[DFT-PBEsol] Li3PS2O2 (Fmm2) (remark: doubtful: the cell and its end members may not have kept one structure): mixing enthalpy with respect to I-42m Li3PO4 and I-42m Li3PS4 = 75.15 meV per atom
[DFT-HSE06] monoclinic Li3PSO3 (Cm) (remark: doubtful: it includes the strain energy of another functional's geometry): mixing enthalpy with respect to I-42m Li3PO4 and I-42m Li3PS4 = 67.33 meV per atom